{"formula": "(110) La3IrAu surface", "sg": "#63", "case": "11.9 Å slab", "xc": "HSEsol", "calculated band gap [eV]": 0.0}
{"formula": "In2Au2Sn", "sg": "P21/m", "case": "(010) surface, 9.4 Å film", "xc": "BEEF-vdW", "calculated band gap [eV]": 0.0}
{"formula": "Y4InSeS2", "sg": "I-4m2", "xc": "HSE06", "calculated band gap [eV]": 0.0}
{"formula": "(010) CoCuInBi surface", "sg": "#26", "case": "16.4 Å slab", "xc": "vdW-DF2", "calculated band gap [eV]": 0.0}
{"formula": "Ir4Ru5", "sg": "#139", "xc": "PBEsol", "calculated band gap [eV]": 0.0}
{"formula": "Cd5STe4", "sg": "Cm", "case": "(010) surface, 6.8 Å film", "xc": "LDA", "calculated band gap [eV]": 1.4}
{"formula": "(100) Sc2HfGe2 surface", "sg": "#127", "case": "3.6 Å slab", "xc": "HSE06", "calculated band gap [eV]": 0.0}
{"formula": "SrMgPd", "case": "(100) surface slab, ca. 8 Å thick, outermost palladium exchanged for gold", "xc": "HSE06", "calculated band gap [eV]": 0.0}
{"formula": "Ti2TaNbO8", "sg": "#71", "xc": "HSE06", "calculated band gap [eV]": 0.0}
{"formula": "Cs3K2AuAs2", "case": "(11-20) surface slab, about 9 Å thick, orientation given in the ordered crystal's axes, with copper in place of the outermost gold", "xc": "HSE06", "calculated band gap [eV]": 0.5}
{"formula": "delafossite CuAlO2", "sg": "#166", "xc": "r2SCAN-L", "calculated band gap [eV]": 2.1}
{"formula": "Ba3Al2Sn2", "case": "(100) surface slab, ca. 11 Å thick, outermost aluminum exchanged for indium", "xc": "PBEsol", "calculated band gap [eV]": 0.0}